## clean Si₀.₅Ge₀.₅(001)-2×1, band of the Si-Si stretch of SiH3 bonded to Si (mixed with the motion of the slab's own bonds; one mode per cell) at the reacting site after the step Si2H6(g) → Si2H5* + H* (at the two atoms of one dimer (bare Si and bare Si)), computational cell 2.5 nm² in area
rev-vdW-DF2 results
remark: the product may have lower forms
harmonic wavenumber: 400 cm-1

## alpha-cristobalite SiO₂ (101) surface carrying 4.9 × 10¹⁴ single silanols/cm², band of the scissor of CH2 bonded to C and N (mixed with the antisymmetric deformation of CH3 bonded to C; one mode per cell) at the reacting site before the step O-Hf(NEtMe)(OH)2* + H2O → O-Hf(OH)3* + HNEtMe (earlier: Hf(NEtMe)4 binds at O-H and loses NEtMe as HNEtMe, then H2O replaces the grafted group's NEtMe with OH, releasing HNEtMe (twice)), computational cell 1.6 nm² in area
GGA-PBEsol results
remark: such values missed their lab check in r2SCAN+rVV10
harmonic wavenumber: 1402 cm-1

## pristine Cu(111), band of the symmetric Ru-C stretch of CH bonded to two C and Ru (one mode per cell) at the reacting site after the step RuCp2 → Ru(C5H5)* + C5H5*, computational cell 0.9 nm² in area
GGA-PBEsol results
remark: such values missed their lab check in r2SCAN+rVV10; the product may have lower forms
harmonic wavenumber: 388 cm-1

## adsorbate-free amorphous InGaZnO₄, band of the antisymmetric C-H stretch of CH3 bonded to two Zn (the lower in wavenumber of 2 such; one mode per cell) at the reacting site after the step AlMe2* → AlMe* + Me* (earlier: AlMe3 monomer dissociates at its bond to Me), computational cell 1.2 nm² in area
GGA-PBEsol results
remark: such values missed their lab check in r2SCAN+rVV10; one small patch, and a learned potential made the glass; the product may have lower forms
harmonic wavenumber: 2973 cm-1